## triclinic Al17O21N3 (space group P1, no. 1)
r²SCAN results
remark: signs depend on the cell's orientation
electrons' part of the Pockels coefficient (r31): -0.04 pm/V
electrons' part of the Pockels coefficient (r53): -0.04 pm/V
electrons' part of the Pockels coefficient (r22): -0.05 pm/V
electrons' part of the Pockels coefficient (r62): 0.03 pm/V
electrons' part of the Pockels coefficient (r43): 0.01 pm/V
electrons' part of the Pockels coefficient (r11): -0.01 pm/V

## monoclinic Cu2SiS3, holes
r²SCAN with spin–orbit coupling results
remark: The undoped crystal's own electrons and holes change the coefficient by 10 μV/K or more up to 10¹⁹ per cm³ at 900 K, and the second set's often at heavier doping and lower temperature too. Those values hang on the gap, and on giving electrons and holes the same relaxation time. r2SCAN usually makes a gap too narrow. HSE06 gives these bands a gap of 1.75 eV
Seebeck coefficient at 300 K (doping 1e+18 per cm³): 507 μV/K
Seebeck coefficient at 300 K (doping 1e+19 per cm³): 312 μV/K
Seebeck coefficient at 300 K (doping 1e+20 per cm³): 142 μV/K
Seebeck coefficient at 300 K (doping 1e+21 per cm³): 74 μV/K